Simulation summary

1. gas-phase ion-pair formation e⁻ + SiCl3(NMe2) → SiCl3⁻ + NMe2⁺ + e⁻: r2SCAN-D4//ωB97X-D3(BJ) (remark: not checked against measurements; a ground state's spin is unsure; the ion is taken intact, though it has a lower isomer) thermochemical threshold at 0 K 9.69 eV
2. gas-phase dissociative ionization e⁻ + Cu(OMe)2 → Cu(OMe)⁺ + OCH3 + 2 e⁻: ωB97M-V//ωB97X-D3(BJ) (remark: not checked against measurements) thermochemical threshold at 0 K 10.74 eV
3. SiH2Cl + I⁻ channel of DEA to gaseous SiH2ClI: CCSD(T)//ωB97X-D3(BJ) (remark: not checked against measurements) thermochemical threshold at 0 K 0.18 eV
4. the gas-phase dissociative ionization e⁻ + SnH2(OH2) → SnH(OH2) + H⁺ + 2 e⁻: PBE0-D3(BJ)//ωB97X-D3(BJ) (remark: not checked against measurements) thermochemical threshold at 0 K 16.28 eV